Computed values

Compound, System, Functional, Remark, Result
"slab model of the orthorhombic Pca21 HfO2 (001) surface (free-standing, 6 cation layers)", "[001] polar axis, F⁻ ions added on the positive face and oxygen replaced with fluorine on the negative, 2 per face per 26 Å², face polarity from the unrelaxed cut", r2SCAN+rVV10, "not checked against measurements; the film left that phase as it relaxed, and what it became depends on the search; the k-mesh can miss a band edge", ionization energy at the positive polar face 7.56 eV; ionization potential (IP) of the negative polar face 7.56 eV; Eea (positively polarised face) 3.02 eV; E_vac − E_CBM at the negative polar face 3.02 eV; theoretical band gap Eg (counting any surface states) 4.54 eV
a free-standing (001) film of 6 cation layers cut from polar orthorhombic (Pca21) Hf0.5Zr0.5O2, "polar axis c, Hf and Zr in alternate planes, with 1 NH3 taken up on each face per 26 Å² cell, faces named by its polarization as cut", one-shot HSE06 on r2SCAN+rVV10 orbitals and geometries, "not checked against measurements; the film left that phase as it relaxed, and what it became depends on the search; sensitive to the arrangement of H; the k-mesh can miss a band edge", ionization energy at the positive polar face 6.17 eV; ionization potential (IP) of the negative polar face 6.15 eV; Eea (positively polarised face) 1.08 eV; E_vac − E_CBM at the negative polar face 1.06 eV; theoretical band gap Eg (counting any surface states) 5.08 eV
free-standing (100) slab of nonpolar orthorhombic (Pbcn) ZrO2 with 6 cation layers, "orientation referred to a 5.0 Å × 5.6 Å × 5.2 Å cell, in-plane strain εxx = εyy = -1.5%, uncovered faces", r2SCAN+rVV10, "not checked against measurements; the Pbcn crystal isn't quite a minimum; the film left that phase as it relaxed, and what it became depends on the search; the k-mesh can miss a band edge", ionization energy averaged over both surfaces 7.67 eV; EA (average of both surfaces) 3.71 eV; theoretical band gap Eg (counting any surface states) 3.96 eV